r2SCAN with HSE06's shift run on amorphous Ge42Se58 (remark: a learned potential made the glass) finished: refractive index at 1550 nm = 2.886
r2SCAN with HSE06's shift run on amorphous Ga10Te85S5 (remark: a learned potential made the glass) finished: refractive index at 1550 nm = 4.583
r2SCAN with HSE06's shift run on non-crystalline Ge₃₀Sb₁₆Se₅₄ (at.%) (remark: a learned potential made the glass) finished: refractive index at 1550 nm = 3.321
r2SCAN with HSE06's shift run on non-crystalline Ge₉Sb₁₇Se₇₄ (at.%) (remark: a learned potential made the glass) finished: refractive index at 1550 nm = 2.899
r2SCAN with HSE06's shift run on amorphous Ge19Se76Te5 (remark: a learned potential made the glass) finished: refractive index at 1550 nm = 2.589
r2SCAN with HSE06's shift run on non-crystalline In₇Te₇₆S₁₇ (at.%) (remark: a learned potential made the glass) finished: refractive index at 1550 nm = 4.572
r2SCAN with HSE06's shift run on non-crystalline As₅Te₉Se₈₆ (at.%) (remark: a learned potential made the glass) finished: refractive index at 1550 nm = 2.901
r2SCAN with HSE06's shift run on non-crystalline Ge₁₈Te₄₄Se₃₈ (at.%) (remark: a learned potential made the glass) finished: refractive index at 1550 nm = 3.478
r2SCAN with HSE06's shift run on non-crystalline Si₁₃Te₈₇ (at.%) (remark: a learned potential made the glass) finished: refractive index at 1550 nm = 4.371
r2SCAN with HSE06's shift run on non-crystalline Ge₂₂Te₃₉Se₃₉ (at.%) (remark: a learned potential made the glass) finished: refractive index at 1550 nm = 3.300
r2SCAN with HSE06's shift run on non-crystalline Ge₂₃Te₄₈Se₂₉ (at.%) (remark: a learned potential made the glass) finished: refractive index at 1550 nm = 3.473